{"formula": "amorphous InGaZnO4", "case": "Zn atom (bonded to 5 O; 3.94 Å from the defect) at an O vacancy (charge 0; the missing O was bonded to 2 In and 1 Zn; nearest metals In at 1.8 Å, In at 1.8 Å, Zn at 2.9 Å, Zn at 3.4 Å and Ga at 3.6 Å)", "xc": "r2SCAN", "remark": "not checked against measurements; a learned potential made the glass; with the core hole its sign may differ", "initial-state Zn 1s binding energy relative to the average for zinc in the defect-free film [eV]": -0.26, "initial-state Zn 1s core-level shift (CLS) from the same atom's binding energy in the pristine structure [eV]": 0.03}
{"formula": "a-GaZnO (Ga:Zn = 1:5)", "case": "Zn atom (neighbours O at 1.89, 1.93 and 1.99 Å; H at 1.81 Å; nearest metal Zn at 3.01 Å; 1.76 Å from the defect) at an O vacancy holding one H (charge -1; as H on metal; the missing O was bonded to 4 Zn; nearest metals Zn at 1.8 Å, Zn at 1.8 Å, Zn at 2.2 Å, Zn at 2.7 Å and Zn at 3.3 Å)", "xc": "r2SCAN", "remark": "not checked against measurements; a learned potential made the glass; metals trap two of the electrons, and in HSE06 such forms are almost never as stable as charge +1; without the cell's charged background, about 0.2 eV higher per unit of positive charge; with the core hole its sign may differ", "initial-state Zn 1s binding energy relative to the average for zinc in the defect-free film [eV]": 0.66, "initial-state Zn 1s core-level shift (CLS) from the same atom's binding energy in the pristine structure [eV]": 0.83}
{"formula": "a-In–Ga–Zn–O with cation ratio In:Ga:Zn = 1:1:4", "case": "Zn atom (bonded to 4 O; 3.91 Å from the defect) at an O vacancy holding one H (charge +1; as H on metal; the missing O was bonded to 4 Zn; nearest metals Zn at 1.9 Å, Zn at 2.1 Å, Zn at 2.4 Å, Zn at 2.8 Å and Zn at 2.9 Å)", "xc": "r2SCAN", "remark": "not checked against measurements; a learned potential made the glass; without the cell's charged background, about 0.2 eV higher per unit of positive charge; with the core hole its sign may differ", "initial-state Zn 1s binding energy relative to the average for zinc in the defect-free film [eV]": -0.26, "initial-state Zn 1s core-level shift (CLS) from the same atom's binding energy in the pristine structure [eV]": 0.08}
{"formula": "a-InZnO (In:Zn = 1:3)", "case": "Zn atom (bonded to 4 O; 3.51 Å from the defect) at an O vacancy holding one H (charge +1; as H on metal; the missing O was bonded to 1 In and 3 Zn; nearest metals Zn at 1.9 Å, In at 2.1 Å, Zn at 2.3 Å, Zn at 2.8 Å and Zn at 3.2 Å)", "xc": "r2SCAN", "remark": "not checked against measurements; a learned potential made the glass; without the cell's charged background, about 0.2 eV higher per unit of positive charge; with the core hole its sign may differ", "initial-state Zn 1s binding energy relative to the average for zinc in the defect-free film [eV]": -0.09, "initial-state Zn 1s core-level shift (CLS) from the same atom's binding energy in the pristine structure [eV]": 0.01}
{"formula": "amorphous In-Ga-Zn oxide (In:Ga:Zn = 1:3:2)", "case": "Zn atom (bonded to 5 O; 3.26 Å from the defect) at an O vacancy holding one H (charge -1; as H on metal; the missing O was bonded to 1 In, 1 Ga and 1 Zn; nearest metals Zn at 1.5 Å, Ga at 1.6 Å, In at 2.4 Å, Ga at 3.1 Å and Zn at 3.3 Å)", "xc": "r2SCAN", "remark": "not checked against measurements; a learned potential made the glass; the structure isn't a minimum in HSE06; metals trap two of the electrons, and in HSE06 such forms are almost never as stable as charge +1; without the cell's charged background, about 0.2 eV higher per unit of positive charge; with the core hole its sign may differ", "initial-state Zn 1s binding energy relative to the average for zinc in the defect-free film [eV]": -0.13, "initial-state Zn 1s core-level shift (CLS) from the same atom's binding energy in the pristine structure [eV]": -0.07}
{"formula": "amorphous In-Ga-Zn oxide (In:Ga:Zn = 5:1:6)", "case": "Zn atom (bonded to 4 O; 3.61 Å from the defect) at interstitial H (charge +1; as a hydroxyl; nearest metals Zn at 2.6 Å, Ga at 2.7 Å, Zn at 2.8 Å, Zn at 2.8 Å and In at 2.9 Å)", "xc": "r2SCAN", "remark": "not checked against measurements; a learned potential made the glass; without the cell's charged background, about 0.2 eV higher per unit of positive charge; with the core hole its sign may differ", "initial-state Zn 1s binding energy relative to the average for zinc in the defect-free film [eV]": 0.05, "initial-state Zn 1s core-level shift (CLS) from the same atom's binding energy in the pristine structure [eV]": 0.05}
{"formula": "a-In–Ga–Zn–O with cation ratio In:Ga:Zn = 2:1:1", "case": "Zn atom (bonded to 4 O; 3.47 Å from the defect) at interstitial H (charge -1; as a hydroxyl; nearest metals Zn at 2.5 Å, Zn at 2.6 Å, In at 2.6 Å, In at 2.8 Å and Ga at 2.8 Å)", "xc": "r2SCAN", "remark": "not checked against measurements; a learned potential made the glass; metals trap two of the electrons, and in HSE06 such forms are almost never as stable as charge +1; includes a lasting rearrangement of the glass; without the cell's charged background, about 0.2 eV higher per unit of positive charge; with the core hole its sign may differ", "initial-state Zn 1s binding energy relative to the average for zinc in the defect-free film [eV]": 0.05, "initial-state Zn 1s core-level shift (CLS) from the same atom's binding energy in the pristine structure [eV]": -0.05}
{"formula": "a-In–Ga–Zn–O with cation ratio In:Ga:Zn = 1:3:6", "case": "Zn atom (bonded to 4 O; 3.62 Å from the defect) (the higher in shift of 2 such) at interstitial H (charge +1; as a hydroxyl; nearest metals Zn at 2.2 Å, Zn at 2.4 Å, Zn at 2.4 Å, Ga at 2.6 Å and Zn at 2.8 Å)", "xc": "r2SCAN", "remark": "not checked against measurements; a learned potential made the glass; includes a lasting rearrangement of the glass; without the cell's charged background, about 0.2 eV higher per unit of positive charge; with the core hole its sign may differ", "initial-state Zn 1s binding energy relative to the average for zinc in the defect-free film [eV]": 0.71, "initial-state Zn 1s core-level shift (CLS) from the same atom's binding energy in the pristine structure [eV]": -0.04}
{"formula": "a-In–Ga–Zn–O with cation ratio In:Ga:Zn = 1:1:2", "case": "Zn atom (bonded to 4 O; 3.79 Å from the defect) at interstitial H (charge -1; as a hydroxyl; nearest metals Zn at 2.5 Å, Zn at 2.6 Å, Ga at 2.9 Å, In at 3.4 Å and Ga at 3.5 Å)", "xc": "r2SCAN", "remark": "not checked against measurements; a learned potential made the glass; metals trap two of the electrons, and in HSE06 such forms are almost never as stable as charge +1; without the cell's charged background, about 0.2 eV higher per unit of positive charge; with the core hole its sign may differ", "initial-state Zn 1s binding energy relative to the average for zinc in the defect-free film [eV]": -0.42, "initial-state Zn 1s core-level shift (CLS) from the same atom's binding energy in the pristine structure [eV]": 0.10}
{"formula": "a-In–Ga–Zn–O with cation ratio In:Ga:Zn = 3:1:2", "case": "Zn atom (bonded to 4 O; 2.28 Å from the defect) at interstitial H (charge -1; as a hydroxyl; nearest metals Zn at 2.3 Å, Ga at 2.4 Å, Zn at 2.7 Å, In at 2.8 Å and Ga at 2.8 Å)", "xc": "r2SCAN", "remark": "not checked against measurements; a learned potential made the glass; it may ionize in a larger cell; metals trap two of the electrons, and in HSE06 such forms are almost never as stable as charge +1; includes a lasting rearrangement of the glass; without the cell's charged background, about 0.2 eV higher per unit of positive charge; with the core hole its sign may differ", "initial-state Zn 1s binding energy relative to the average for zinc in the defect-free film [eV]": 0.33, "initial-state Zn 1s core-level shift (CLS) from the same atom's binding energy in the pristine structure [eV]": 0.37}
{"formula": "a-In–Ga–Zn–O with cation ratio In:Ga:Zn = 4:2:3", "case": "Zn atom (bonded to 4 O; to 5 O without the defect; 3.98 Å from the defect) at an O vacancy (charge +2; the missing O was bonded to 1 In, 1 Ga and 1 Zn; nearest metals Zn at 2.0 Å, Ga at 2.5 Å, In at 2.5 Å, Zn at 3.2 Å and Ga at 3.6 Å)", "xc": "r2SCAN", "remark": "not checked against measurements; a learned potential made the glass; without the cell's charged background, about 0.2 eV higher per unit of positive charge; with the core hole its sign may differ", "initial-state Zn 1s binding energy relative to the average for zinc in the defect-free film [eV]": 0.22, "initial-state Zn 1s core-level shift (CLS) from the same atom's binding energy in the pristine structure [eV]": 0.49}
{"formula": "amorphous In-Zn oxide (In:Zn = 1:5)", "case": "Zn atom (neighbours O at 1.88, 1.88 and 1.94 Å; nearest metal Zn at 2.78 Å; 2.52 Å from the defect) at an O vacancy (charge +2; the missing O was bonded to 4 Zn; nearest metals Zn at 2.1 Å, Zn at 2.5 Å, Zn at 2.6 Å, Zn at 2.7 Å and Zn at 3.7 Å)", "xc": "r2SCAN", "remark": "not checked against measurements; a learned potential made the glass; includes a lasting rearrangement of the glass; without the cell's charged background, about 0.2 eV higher per unit of positive charge; with the core hole its sign may differ", "initial-state Zn 1s binding energy relative to the average for zinc in the defect-free film [eV]": 0.96, "initial-state Zn 1s core-level shift (CLS) from the same atom's binding energy in the pristine structure [eV]": 0.89}